interfacial diffusion of Ru along the Ti-terminated Ir(111)–TiN(111) coincidence boundary (matched at 16:13 surface cells, rotated by 13.9°, TiN strained by 0.8% and 0.8%) was studied in RPBE (remark: the same calculation in r2SCAN missed its lab check; an idealized interface; metastable, as the host can rebuild around the defect), where its energy barrier for migration along [-101] of the pair formed by Ru on an Ir site and an Ir vacancy equals 2.67 eV and its energy barrier for migration along [1-21] of the pair formed by Ru on an Ir site and an Ir vacancy equals 2.67 eV.